First-principles data

With r²SCAN, we obtain for trigonal Co2NPV3 [P3m1, No. 156] a density of 6.42 g/cm³, an energy above competing phases of 388 meV/atom, a cohesive energy of 4.96 eV/atom and a states at Fermi level of 0.81 per eV per atom.
Calculations on hexagonal IrSb3Zr5 [P63/mcm, No. 193] with r²SCAN yield a density of 8.75 g/cm³, an energy above competing phases of 37 meV/atom, a cohesive energy of 5.64 eV/atom and a states at Fermi level of 0.82 per eV per atom.
With r²SCAN, we obtain for rhombohedral MgO7Pd3 [R-3, No. 148] a density of 5.75 g/cm³ and a cohesive energy of 3.98 eV/atom.
Calculations on orthorhombic O13Sc6Ti2 [Amm2, No. 38] with LDA yield a density of 3.68 g/cm³ and an energy above competing phases of 33 meV/atom.
Calculations on CaGe4Se5 [P1] with r2SCAN+rVV10 yield a density of 5.05 g/cm³, an energy above competing phases of 76 meV/atom and a cohesive energy of 3.78 eV/atom.
Calculations on tetragonal Ag3Mn [P4/nmm, No. 129] with r²SCAN yield a density of 9.36 g/cm³, an energy above competing phases of 41 meV/atom, a cohesive energy of 2.93 eV/atom and a states at Fermi level of 0.34 per eV per atom.
With r²SCAN, we obtain for cubic F6Ni2Rb [Fd-3m, No. 227] a density of 4.17 g/cm³, an energy above competing phases of -5 meV/atom, a cohesive energy of 4.06 eV/atom and a states at Fermi level of 0.17 per eV per atom.
With rev-vdW-DF2, we obtain for tetragonal Ba3La2Te10 [I4/mmm, No. 139] a density of 6.24 g/cm³, an energy above competing phases of 61 meV/atom and a states at Fermi level of 0.36 per eV per atom.
Calculations on trigonal CuHfPS [P3m1, No. 156] with r²SCAN yield a density of 7.08 g/cm³ and a cohesive energy of 5.26 eV/atom.
Calculations on rhombohedral Cr3Na5O6 [R-3m, No. 166] with r²SCAN yield a density of 3.50 g/cm³, an energy above competing phases of 61 meV/atom, a cohesive energy of 4.25 eV/atom and a states at Fermi level of 0.05 per eV per atom.
With r2SCAN+rVV10, we obtain for Li2BaSiTe4 [I-42m] a density of 4.59 g/cm³, an energy above competing phases of -16 meV/atom and a cohesive energy of 3.58 eV/atom.
With r2SCAN+rVV10, we obtain for monoclinic Nb2SiTe4 [P21/c, No. 14] a density of 6.65 g/cm³, an energy above competing phases of -30 meV/atom and a cohesive energy of 4.62 eV/atom.
With r²SCAN, we obtain for Cu2CdGeSe2S2 [C2] a density of 5.19 g/cm³, an energy above competing phases of 12 meV/atom and a cohesive energy of 3.43 eV/atom.
With r2SCAN+U, we obtain for tetragonal O4TaV [I41md, No. 109] a density of 7.36 g/cm³.
Calculations on cubic Ag3Te4V [P-43m, No. 215] with r2SCAN+rVV10 yield a density of 5.83 g/cm³, an energy above competing phases of 105 meV/atom and a cohesive energy of 3.20 eV/atom.
With r2SCAN+rVV10, we obtain for orthorhombic O8V2W [Pmmn, No. 59] a density of 4.90 g/cm³, an energy above competing phases of 29 meV/atom and a cohesive energy of 6.15 eV/atom.
With r2SCAN+rVV10, we obtain for rhombohedral BaIn2P2 [R-3m, No. 166] a density of 5.13 g/cm³, an energy above competing phases of 7 meV/atom and a cohesive energy of 3.69 eV/atom.
Calculations on orthorhombic O9Ta2Ti2 [Cmcm, No. 63] with r²SCAN yield a density of 5.97 g/cm³ and a cohesive energy of 7.07 eV/atom.
With r²SCAN, we obtain for monoclinic Al2CuKTe4 [C2/c, No. 15] a density of 4.02 g/cm³ and a cohesive energy of 3.24 eV/atom.
Calculations on half-Heusler MgPtSb with r²SCAN yield a density of 9.11 g/cm³, an energy above competing phases of -100 meV/atom, a cohesive energy of 4.09 eV/atom and a states at Fermi level of 0.41 per eV per atom.
Calculations on Mg(XeF2)2(AsF6)2 [Pbam] with r2SCAN+rVV10 yield a density of 3.70 g/cm³, an energy above competing phases of -4 meV/atom and a cohesive energy of 3.14 eV/atom.
Calculations on tetragonal Al7AsSc [P4/nmm, No. 129] with r²SCAN yield a density of 3.38 g/cm³, an energy above competing phases of 105 meV/atom, a cohesive energy of 3.81 eV/atom and a states at Fermi level of 0.34 per eV per atom.
Calculations on rhombohedral F8SSi [R3m, No. 160] with r2SCAN+rVV10 yield a density of 2.47 g/cm³, an energy above competing phases of 72 meV/atom and a cohesive energy of 4.04 eV/atom.
Calculations on orthorhombic BPt2 [Pnnm, No. 58] with r²SCAN yield a density of 16.95 g/cm³, an energy above competing phases of -42 meV/atom, a cohesive energy of 6.14 eV/atom and a states at Fermi level of 0.20 per eV per atom.
With r²SCAN, we obtain for orthorhombic C4ScTi3 [Cmmm, No. 65] a density of 4.59 g/cm³, a cohesive energy of 6.87 eV/atom and a states at Fermi level of 0.265 per eV per atom.
Calculations on orthorhombic O6Rh2W [Pbcn, No. 60] with r2SCAN+U yield a density of 8.44 g/cm³ and an energy above competing phases of 17 meV/atom.
With r²SCAN, we obtain for LiYAlB6 [Pmma] a density of 3.58 g/cm³, an energy above competing phases of 39 meV/atom, a cohesive energy of 5.58 eV/atom and a states at Fermi level of 0.14 per eV per atom.
Calculations on YCCl [C2/m] with r²SCAN yield a density of 3.68 g/cm³, an energy above competing phases of 20 meV/atom, a cohesive energy of 5.84 eV/atom and a states at Fermi level of 0.24 per eV per atom.
With r²SCAN, we obtain for tetragonal Co3Mn [I4/mmm, No. 139] a density of 8.36 g/cm³, an energy above competing phases of 19 meV/atom, a cohesive energy of 4.46 eV/atom and a states at Fermi level of 0.75 per eV per atom.
Calculations on tetragonal CsF6HgZn [P42/mmc, No. 131] with r²SCAN yield a density of 5.63 g/cm³, an energy above competing phases of 82 meV/atom, a cohesive energy of 2.95 eV/atom and a states at Fermi level of 0.31 per eV per atom.
With r²SCAN, we obtain for Zr4O5N2 [Fmm2] a density of 5.91 g/cm³, an energy above competing phases of 36 meV/atom and a cohesive energy of 7.33 eV/atom.
With PBEsol, we obtain for Cr3CoBe3B2 [P-62m] a density of 5.72 g/cm³, an energy above competing phases of 171 meV/atom and a states at Fermi level of 0.59 per eV per atom.